{"formula": "TaF5 adsorbed on clean Ge(100)-(2×2), primitive cell, buckled dimers", "case": "undissociated, 0.78 molecules/nm²", "xc": "ωB97M-V//r2SCAN+rVV10", "remark": "the same calculation in r2SCAN+rVV10 missed its lab check; counts from the monomer, though the vapour can be largely dimers", "adsorbate binding energy E_b (more negative = stronger binding) [eV]": -1.27}
{"formula": "SiH(SiH3)2-SiH3 + HF2⁻ + NH4⁺ (aqueous Si–Si cleavage, Si cluster model)", "case": "3 more waters included explicitly, 1 mol dm⁻³ etchant with its components already associated, proceeds associatively", "xc": "ωB97M-V/C-PCM//B3LYP-D4", "remark": "this method missed its lab check", "complexation free energy at 25 °C (reactant complex minus separated reactants) [kJ/mol]": 35.4, "free energy of the Si–F bond-forming transition state TS1 relative to the isolated reactants at 25 °C [kJ/mol]": 91.4, "free energy of the adduct intermediate relative to the isolated reactants at 25 °C [kJ/mol]": 78.5, "G(TS2) − G(separated reactants) for Si–Si breaking with 2 H transfers at 25 °C [kJ/mol]": 131.5, "Gibbs energy ΔG of the post-reactive complex relative to the reactants at infinite separation (25 °C) [kJ/mol]": -42.0}
{"formula": "monoclinic zirconia", "case": "gallium interstitial defect (Ga_i), in the most stable geometry along its diffusion pathway", "xc": "DFT-r2SCAN", "remark": "a rival form or path lies close; not checked against measurements", "defect relaxation volume in charge state +1 at E_F = E_VBM [Å³]": 12.8, "defect relaxation volume in charge state +1 at E_F = E_CBM [Å³]": 12.9}
{"formula": "oxygen vacancy near the interface of nitridation-treated SiO2 on the polar surfaces of 4H-SiC", "case": "5.4 Å inside amorphous SiO2 from interface 2 between nitrided SiO2 and the (000-1) C face of 4H-SiC, 2-fold Si-coordinated site", "xc": "DFT-HSE06", "remark": "one site in one model; shallow levels aren't counted; a lower state of another sort isn't counted", "favoured charge state with the Fermi energy at the 4H-SiC VBM [e]": 2, "stable charge q for a Fermi energy at the 4H-SiC conduction-band edge [e]": 0.00}
{"formula": "unimolecular decomposition of CoH(CO)3(g) to Co(CO)3(g) and H(g)", "xc": "PBE0-D3(BJ)//ωB97X-D3(BJ)", "remark": "not checked against measurements; the double hybrid and the other functionals disagree", "bond strength (BDE, 0 K) [eV]": 2.15}
{"formula": "SiO2(101) surface in the α-cristobalite phase with a silanol number of 4.9 OH/nm² (single silanols)", "case": "etch step (*O)3SiF + H2O(g) + H2O(g) → (*O)2SiF(OH) + *OH + H2O(g) (H2O breaking the Si-O back bond, with a second H2O as the proton's relay), cell area 1.63 nm²", "xc": "transition-state theory on HSE06-D3(BJ)//r2SCAN+rVV10", "remark": "r2SCAN+rVV10 missed its lab check on barriers; the products lie above the transition state", "log10 of the forward rate constant (s⁻¹) at 25 °C, starting from the adsorbed reactant": -12.6, "log10 of the forward rate constant (s⁻¹) at 250 °C, starting from the adsorbed reactant": -2.6, "log10 of the forward rate constant (s⁻¹) at 600 °C, starting from the adsorbed reactant": 2.6}
{"formula": "OH on bare NiSi(010), Miller indices referred to the Pnma cell with b as the short axis", "case": "undissociated, 0.89 molecules/nm²", "xc": "r2SCAN+rVV10", "remark": "the thin slab distorts; the surface is metastable, as it has a lower form", "shortest O(adsorbate)-Si(surface) bond length [angstrom]": 1.65, "largest change in O-H bond length on adsorption [angstrom]": -0.010}
{"formula": "Pd3Te2", "sg": "Cmcm", "case": "r2SCAN structure, axes a < c < b", "xc": "DFT-HSE06", "⟨v_F⟩ [×10⁵ m/s]": 7.31}